Calculated properties

Y4AuZn in P4/mmm; MACE-MPA-0 (machine-learned potential); G$_{VRH}$ 25.29 GPa; Hill Young's modulus E$_H$ 65.38 GPa; elastic tensor component C$_{11}$ 86.12 GPa; elastic tensor component C$_{12}$ 32.55 GPa; elastic tensor component C$_{13}$ 40.62 GPa; elastic tensor component C$_{33}$ 73.00 GPa
TiAl$_7$ in P2/m, no. 10; EAM (force field); G$_{VRH}$ 22.89 GPa; Hill Young's modulus E$_H$ 61.32 GPa; Poisson's ratio ν$_H$ in the Hill approximation 0.340; v$_L$ (polycrystal) 5.685 km s⁻¹; polycrystalline shear wave velocity 2.802 km s⁻¹; Θ$_D$ (elastic) 365.3 K
TiAlN2 in I41/amd; PET-OMat-S (machine-learned potential); G$_{VRH}$ 160.8 GPa; Hill Young's modulus E$_H$ 395.4 GPa; elastic tensor component C$_{11}$ 458.5 GPa; elastic tensor component C$_{12}$ 145.7 GPa; elastic tensor component C$_{13}$ 125.2 GPa; elastic tensor component C$_{33}$ 484.2 GPa [experiment: Ti0.5Al0.5N (alloy): Young's modulus = 450 GPa (film, sputtered coating, approximate value, residual stress -1.5 GPa)]
In$_2$BiSbS$_6$ in Pmn2$_1$, no. 31; MACE-MPA-0 (machine-learned potential); G$_{VRH}$ 10.04 GPa; Hill Young's modulus E$_H$ 25.06 GPa; frequency of the highest optical mode at Γ in the computed cell 328.1 cm-1; mixing enthalpy with respect to Pnma InSbS$_3$ and Pnma InBiS$_3$ -1.021 meV atom⁻¹; Poisson's ratio ν$_H$ in the Hill approximation 0.248; v$_L$ (polycrystal) 2.479 km s⁻¹
Y4FeRuNi2 in I4/mmm; PET-OMat-S (machine-learned potential); G$_{VRH}$ 35.10 GPa; Hill Young's modulus E$_H$ 90.62 GPa; frequency of the highest optical mode at Γ in the computed cell 190.2 cm-1; mixing enthalpy with respect to P4/mmm Y$_2$RuNi and P4/mmm Y$_2$FeNi 8.091 meV atom⁻¹; Poisson's ratio ν$_H$ in the Hill approximation 0.291; v$_L$ (polycrystal) 4.184 km s⁻¹
ordered CdS$_{0.6}$Te$_{0.4}$ in Imm2, no. 44; GGA-PBEsol; G$_{VRH}$ 16.07 GPa; Hill Young's modulus E$_H$ 43.63 GPa; Poisson's ratio ν$_H$ in the Hill approximation 0.358; v$_L$ (polycrystal) 3.664 km s⁻¹; polycrystalline shear wave velocity 1.725 km s⁻¹
Ag3VSe4 in P-43m; PET-MAD-S 1.6+D3(BJ) (machine-learned potential); G$_{VRH}$ 10.44 GPa; Hill Young's modulus E$_H$ 26.91 GPa; elastic tensor component C$_{11}$ 42.75 GPa; elastic tensor component C$_{12}$ 10.48 GPa; elastic tensor component C$_{44}$ 7.74 GPa; Poisson's ratio ν$_H$ in the Hill approximation 0.289
MgY$_2$S$_3$ in P$\bar{3}$m1, no. 164; SevenNet-l3i5 (machine-learned potential); G$_{VRH}$ 28.96 GPa; Hill Young's modulus E$_H$ 77.13 GPa; elastic tensor component C$_{11}$ 106.9 GPa; elastic tensor component C$_{12}$ 54.50 GPa; elastic tensor component C$_{13}$ 63.70 GPa; elastic tensor component C$_{33}$ 111.8 GPa
Cd$_5$ZnS$_4$Te$_2$ in Cm, no. 8; PET-MAD-S 1.6+D3(BJ) (machine-learned potential); G$_{VRH}$ 15.97 GPa; Hill Young's modulus E$_H$ 43.69 GPa; frequency of the highest optical mode at Γ in the computed cell 303.6 cm-1; Poisson's ratio ν$_H$ in the Hill approximation 0.368; v$_L$ (polycrystal) 3.830 km s⁻¹; polycrystalline shear wave velocity 1.751 km s⁻¹
LaAlF$_6$ in Fm$\bar{3}$m, no. 225; PET-MAD-S 1.6 (machine-learned potential); G$_{VRH}$ 28.17 GPa; Hill Young's modulus E$_H$ 75.85 GPa; elastic tensor component C$_{11}$ 199.1 GPa; elastic tensor component C$_{12}$ 23.84 GPa; elastic tensor component C$_{44}$ 9.90 GPa; Poisson's ratio ν$_H$ in the Hill approximation 0.346
SrAgGa in Imm2; PET-OMAD-S (machine-learned potential); G$_{VRH}$ 20.36 GPa; Hill Young's modulus E$_H$ 53.41 GPa; Poisson's ratio ν$_H$ in the Hill approximation 0.312; v$_L$ (polycrystal) 3.455 km s⁻¹; polycrystalline shear wave velocity 1.806 km s⁻¹; Θ$_D$ (elastic) 210.0 K
PdAu$_2$Zn in I$\bar{4}$m2, no. 119; MACE-MPA-0 (machine-learned potential); G$_{VRH}$ 16.96 GPa; Hill Young's modulus E$_H$ 48.75 GPa; elastic tensor component C$_{11}$ 139.1 GPa; elastic tensor component C$_{12}$ 137.4 GPa; elastic tensor component C$_{13}$ 114.6 GPa; elastic tensor component C$_{33}$ 152.0 GPa
Hf$_3$ZrC in Pm$\bar{3}$m, no. 221; GGA-PBEsol; G$_{VRH}$ 65.32 GPa; Hill Young's modulus E$_H$ 170.7 GPa; elastic tensor component C$_{11}$ 233.8 GPa; elastic tensor component C$_{12}$ 103.9 GPa; elastic tensor component C$_{44}$ 65.58 GPa; Poisson's ratio ν$_H$ in the Hill approximation 0.307
BaSr$_2$TiSn$_2$O$_9$ in P3m1, no. 156; SevenNet-l3i5 (machine-learned potential); G$_{VRH}$ 87.76 GPa; Hill Young's modulus E$_H$ 220.2 GPa; frequency of the highest optical mode at Γ in the computed cell 759.2 cm-1; Poisson's ratio ν$_H$ in the Hill approximation 0.254; v$_L$ (polycrystal) 6.645 km s⁻¹; polycrystalline shear wave velocity 3.814 km s⁻¹
PdGeTe in Pmn2$_1$, no. 31; PET-MAD-S 1.6 (machine-learned potential); G$_{VRH}$ 38.53 GPa; Hill Young's modulus E$_H$ 101.5 GPa; Poisson's ratio ν$_H$ in the Hill approximation 0.318; v$_L$ (polycrystal) 4.301 km s⁻¹; polycrystalline shear wave velocity 2.224 km s⁻¹; Θ$_D$ (elastic) 265.4 K
BiSbS$_2$Te in P2/m, no. 10; r2SCAN+D3(BJ); G$_{VRH}$ 19.72 GPa; Hill Young's modulus E$_H$ 49.55 GPa; frequency of the highest optical mode at Γ in the computed cell 253.8 cm-1; Poisson's ratio ν$_H$ in the Hill approximation 0.256
MoZn$_2$ in R$\bar{3}$m, no. 166; PET-MAD-S 1.6 (machine-learned potential) (remark: doubtful: the cell is unstable against strain in DFT); G$_{VRH}$ 49.52 GPa; Hill Young's modulus E$_H$ 132.2 GPa; elastic tensor component C$_{11}$ 203.1 GPa; elastic tensor component C$_{12}$ 142.5 GPa; elastic tensor component C$_{13}$ 62.85 GPa; elastic tensor component C$_{33}$ 255.9 GPa
Ag$_3$Mg$_2$BiO$_6$ in C2/m, no. 12; MACE-MPA-0 (machine-learned potential); G$_{VRH}$ 31.40 GPa; Hill Young's modulus E$_H$ 83.94 GPa; Poisson's ratio ν$_H$ in the Hill approximation 0.336; v$_L$ (polycrystal) 4.389 km s⁻¹; polycrystalline shear wave velocity 2.179 km s⁻¹; Θ$_D$ (elastic) 300.9 K
VIrGe in F$\bar{4}$3m, no. 216; PET-OMAD-S (machine-learned potential); G$_{VRH}$ 57.08 GPa; Hill Young's modulus E$_H$ 155.6 GPa; elastic tensor component C$_{11}$ 243.5 GPa; elastic tensor component C$_{12}$ 162.0 GPa; elastic tensor component C$_{44}$ 71.50 GPa; Poisson's ratio ν$_H$ in the Hill approximation 0.363
Y$_4$PAsBi$_2$ in P2/m, no. 10; PET-OMat-S (machine-learned potential); G$_{VRH}$ 35.96 GPa; Hill Young's modulus E$_H$ 90.82 GPa; Poisson's ratio ν$_H$ in the Hill approximation 0.263; v$_L$ (polycrystal) 4.100 km s⁻¹; polycrystalline shear wave velocity 2.326 km s⁻¹; Θ$_D$ (elastic) 255.2 K
Ag$_4$Au$_2$TaNbS$_8$ in P$\bar{4}$m2, no. 115; PET-MAD-S 1.6 (machine-learned potential); G$_{VRH}$ 12.84 GPa; Hill Young's modulus E$_H$ 32.88 GPa; elastic tensor component C$_{11}$ 35.03 GPa; elastic tensor component C$_{12}$ 21.86 GPa; elastic tensor component C$_{13}$ 9.16 GPa; elastic tensor component C$_{33}$ 80.80 GPa
Sr$_2$Zn$_2$Sb$_2$O in P6$_3$/mmc, no. 194; PET-OMAD-S (machine-learned potential); G$_{VRH}$ 30.27 GPa; Hill Young's modulus E$_H$ 76.39 GPa; elastic tensor component C$_{11}$ 99.52 GPa; elastic tensor component C$_{12}$ 45.85 GPa; elastic tensor component C$_{13}$ 30.58 GPa; elastic tensor component C$_{33}$ 76.34 GPa
Li$_2$InAlSe$_4$ in I$\bar{4}$, no. 82; MACE-MPA-0 (machine-learned potential); G$_{VRH}$ 17.32 GPa; Hill Young's modulus E$_H$ 44.12 GPa; elastic tensor component C$_{11}$ 44.71 GPa; elastic tensor component C$_{12}$ 20.63 GPa; elastic tensor component C$_{13}$ 28.39 GPa; elastic tensor component C$_{33}$ 52.72 GPa
Cu4Zn2Sn2Se7S in P1; GGA-PBEsol; G$_{VRH}$ 25.71 GPa; Hill Young's modulus E$_H$ 68.36 GPa; frequency of the highest optical mode at Γ in the computed cell 304.4 cm-1; mixing enthalpy with respect to Pmn21 Cu$_2$ZnSnS$_4$ and Pmn21 Cu$_2$ZnSnSe$_4$ 2.566 meV atom⁻¹; Poisson's ratio ν$_H$ in the Hill approximation 0.329; v$_L$ (polycrystal) 4.232 km s⁻¹
ZrWSi in Fmmm, no. 69; PET-OMat-S (machine-learned potential); G$_{VRH}$ 107.7 GPa; Hill Young's modulus E$_H$ 271.0 GPa; Poisson's ratio ν$_H$ in the Hill approximation 0.258; v$_L$ (polycrystal) 5.690 km s⁻¹; polycrystalline shear wave velocity 3.249 km s⁻¹; Θ$_D$ (elastic) 422.7 K
VIr$_2$Zn in P4/mmm, no. 123; MACE-MPA-0 (machine-learned potential); G$_{VRH}$ 91.85 GPa; Hill Young's modulus E$_H$ 242.4 GPa; elastic tensor component C$_{11}$ 401.5 GPa; elastic tensor component C$_{12}$ 116.8 GPa; elastic tensor component C$_{13}$ 192.8 GPa; elastic tensor component C$_{33}$ 239.4 GPa
NbVMo$_2$ in P4/mmm, no. 123; MACE-MPA-0 (machine-learned potential); G$_{VRH}$ 63.49 GPa; Hill Young's modulus E$_H$ 175.1 GPa; elastic tensor component C$_{11}$ 330.2 GPa; elastic tensor component C$_{12}$ 260.7 GPa; elastic tensor component C$_{13}$ 145.1 GPa; elastic tensor component C$_{33}$ 415.6 GPa
Cd$_2$Al$_2$S$_2$Se$_3$ in P$\bar{3}$m1, no. 164; DFT-LDA; G$_{VRH}$ 20.59 GPa; Hill Young's modulus E$_H$ 53.20 GPa; elastic tensor component C$_{11}$ 96.87 GPa; elastic tensor component C$_{12}$ 39.64 GPa; elastic tensor component C$_{13}$ 20.21 GPa
Ge$_7$C$_9$ in P3m1, no. 156; PET-OMat-S (machine-learned potential); G$_{VRH}$ 125.7 GPa; Hill Young's modulus E$_H$ 299.2 GPa; elastic tensor component C$_{11}$ 358.0 GPa; elastic tensor component C$_{12}$ 92.39 GPa; elastic tensor component C$_{13}$ 27.65 GPa; elastic tensor component C$_{33}$ 439.0 GPa
In$_2$TlAl$_2$Sb$_5$ in Imm2, no. 44; DFT-LDA; G$_{VRH}$ 24.82 GPa; Hill Young's modulus E$_H$ 63.53 GPa; Poisson's ratio ν$_H$ in the Hill approximation 0.280; v$_L$ (polycrystal) 3.766 km s⁻¹; polycrystalline shear wave velocity 2.083 km s⁻¹; Θ$_D$ (elastic) 218.0 K
MgCd$_2$Zn$_3$Te$_6$ in Cm, no. 8; MACE-MPA-0+D3(BJ) (machine-learned potential); G$_{VRH}$ 14.80 GPa; Hill Young's modulus E$_H$ 40.06 GPa; Poisson's ratio ν$_H$ in the Hill approximation 0.353; v$_L$ (polycrystal) 3.501 km s⁻¹; polycrystalline shear wave velocity 1.668 km s⁻¹; Θ$_D$ (elastic) 176.9 K
LaYAgZn in P4mm, no. 99; PET-MAD-S 1.6 (machine-learned potential); G$_{VRH}$ 20.95 GPa; Hill Young's modulus E$_H$ 55.65 GPa; elastic tensor component C$_{11}$ 70.65 GPa; elastic tensor component C$_{12}$ 44.19 GPa; elastic tensor component C$_{13}$ 44.19 GPa; elastic tensor component C$_{33}$ 81.04 GPa